Computed values

crystal; symmetry; system; method; remark; workfunction [eV]; measured
Ba3Au2Ge4(110) slab; C2/m, no. 12; film thickness 8.3 Å; HSE06; -; 3.08; -
RuZn2Si(10-10) slab; P6_3/mmc, no. 194; film thickness 3.4 Å; r²SCAN; -; 3.94; -
PtAg3(11-20) slab; R-3m, no. 166; film thickness 7.0 Å; HSE06; -; 4.28; -
InSb(110) slab; P4_2/mnm, no. 136; film thickness 8.4 Å; PBEsol; -; 4.66; InSb (F-43m): work function = 4.75 eV (single crystal, (110) face, n-type)
Ti2Ni2Ga(101) slab; P4/mbm, no. 127; film thickness 9.6 Å; r2SCAN+rVV10; -; 3.70; -
SrPd2P4(100) slab; I4/mmm, no. 139; film thickness 3.4 Å; mBEEF; -; 4.93; -
RuRh4Pt4; -; (100) thin film, ~8 Å thick, indexed on the ordered crystal's axes, outermost Pt replaced by Ni; r²SCAN; -; 4.42; -
Ti2TaNb8; -; (001) thin film, thickness ≈ 12 Å, indices referred to the ordered cell; HSE06; doubtful: this k-mesh is coarse for a metal; 3.60; -